Calculated properties

Formula	Symmetry	System	Method	Remark	Formation enthalpy [eV]
Ca2Pd9Sb4	P-3m1	neutral Pd interstitial, 45-atom cell, from the pure elements	hybrid DFT (HSE06)	doubtful: it includes the strain energy of another functional's geometry	-0.56
ordered Cd0.875Zn0.125S	#44	neutral Li_i, 32-atom cell, from the pure elements	DFT (PBEsol)	-	-0.74
Ge2Hf2Ru	#127	neutral V_Hf, 30-atom cell, from the pure elements	SevenNet-0 (machine-learned potential)	-	2.18
NbMo3	P4/mmm	neutral Mo vacancy (next to 8 Mo), 32-atom cell, Nb-rich	PET-OMat-S (machine-learned potential)	-	3.81
AgGa2Sc2	#127	neutral V_Sc, 30-atom cell, from the pure elements	PET-OMAD-S (machine-learned potential)	-	2.96
Ge6Pd4Sc5	#12	neutral Ne_i, 30-atom cell, from the pure elements	DFT (PBEsol)	-	2.87
TaNb2WSe8	Pmm2	neutral Se vacancy (next to 1 Nb and 2 Ta), 24-atom cell, from the pure elements	rVV10	-	2.19
Ca2GeIr2Si	#99	neutral V_Ge, 24-atom cell, from the pure elements	DFT (PBEsol)	-	2.87
GeHf2O8Ti	#3	neutral Ge_Hf (site 2 of 2), 36-atom cell, from the pure elements	r2SCAN+D3(BJ)-ATM	doubtful: it includes the strain energy of another functional's geometry	6.39
Al5Ti	#65	neutral V_Ti, 36-atom cell, Al-rich	PET-OMat-S (machine-learned potential)	-	0.24
S7Se3Sn4Ta	#156	neutral S_i, 45-atom cell, from the pure elements	DFT-LDA	doubtful: it includes the strain energy of another functional's geometry	0.98
AsNTi2	#194	neutral V_N, 32-atom cell, from the pure elements	hybrid DFT (HSE06)	doubtful: it includes the strain energy of another functional's geometry	4.36
Al8CaFe4	#139	neutral V_Fe, 26-atom cell, from the pure elements	MACE-MPA-0 (machine-learned potential)	-	1.67
BaOSr2	#227	neutral O_i, 32-atom cell, from the pure elements	SevenNet-l3i5 (machine-learned potential)	-	-6.13
Ag2CuAl4	Imm2	neutral Al vacancy (next to 2 Ag and 10 Al), 35-atom cell, from the pure elements	DFT (r2SCAN)	-	0.48
FeSb5Zr10	#5	neutral V_Sb (next to 2 Fe and 8 Zr), 32-atom cell, from the pure elements	DFT (PBEsol)	-	3.91
Al3Ga2In3N8	#35	neutral H_i, 32-atom cell, from the pure elements	DFT (PBEsol)	-	1.45
NNbTa	#164	neutral V_N (next to 6 Ta), 24-atom cell, from the pure elements	r2SCAN+D3(BJ)	-	2.91
GaSb3Zr2	#115	neutral Zr_Sb (9-fold site), 24-atom cell, from the pure elements	DFT (PBEsol)	-	2.63
ScRhNi4	F-43m	neutral Rh vacancy, 24-atom cell, from the pure elements	hybrid DFT (HSE06)	doubtful: it includes the strain energy of another functional's geometry	1.90
ordered Zr0.25Ti1.75C	#6	neutral V_Ti (site 3 of 5), 36-atom cell, from the pure elements	DFT-LDA	doubtful: it includes the strain energy of another functional's geometry	4.88
HfTa5W6	#12	neutral V_Ta (site 1 of 3), 24-atom cell, from the pure elements	DFT (r2SCAN)	-	5.27
Al3Ti	#166	neutral V_Al (next to 9 Al and 3 Ti), 36-atom cell, Ti-rich	DFT (PBEsol)	-	1.73
AgBr3Rb	#87	neutral V_Ag (site 2 of 2), 30-atom cell, from the pure elements	DFT-LDA	doubtful: it includes the strain energy of another functional's geometry	1.42
Ge8S3SeTe4	P1	neutral Te vacancy (site 3 of 4), 32-atom cell, from the pure elements	DFT (PBEsol)	-	1.91
CaMg5La2	C2/m	neutral La vacancy, 32-atom cell, from the pure elements	hybrid DFT (HSE06)	doubtful: it includes the strain energy of another functional's geometry	1.90
S5Se3VW3	#156	neutral S_Se (site 3 of 3), 36-atom cell, from the pure elements	SevenNet-l3i5 (machine-learned potential)	doubtful: it includes the strain energy of another functional's geometry	-0.45
Ge3C2	Imm2	neutral Ge vacancy (next to 2 C), 30-atom cell, Ge-rich	DFT (r2SCAN)	-	0.85
Ti3Ru8Al5	I4mm	neutral Ru vacancy (site 1 of 4), 32-atom cell, from the pure elements	r2SCAN+rVV10	doubtful: it includes the strain energy of another functional's geometry	2.13
Li2O3Re	#167	neutral Li_Re, 48-atom cell, from the pure elements	hybrid DFT (HSE06)	doubtful: it includes the strain energy of another functional's geometry	-2.02
VPd12Ag3	P4/mmm	neutral V-on-Ag antisite (site 1 of 2), 32-atom cell, from the pure elements	r2SCAN+D3(BJ)-ATM	doubtful: the cells may be in different spin or electronic states, so their differences needn't come from the stated change	-0.97
Ca2La4As3N2	I4/mmm	neutral O interstitial, 33-atom cell, from the pure elements	r2SCAN+rVV10	-	-3.30